We ran transition-state theory on optB88-vdW//r²SCAN+rVV10 (no better than guessing on published processes) on the initial uptake of MoO2Cl2 after the inhibitor acetylacetone (enol) (100 Pa; a layer with a one-molecule gap in each cell wherever it stays) on bare cobalt(0001) versus amorphous HfO2, OH coverage 6.7 nm⁻² (precursor supplied at 10 Pa) (remark: r2SCAN+rVV10 missed its lab check on sticking probabilities; first steps on ideal surfaces, not a film's selectivity; one patch of a glass that a learned potential made; this approach missed its lab check on selectivity; uptake on Co(0001) may be too high; uptake on HfO2 is rough) and found that its log10 of the Co(0001)/HfO2 uptake rate ratio at 250 °C is 0.0.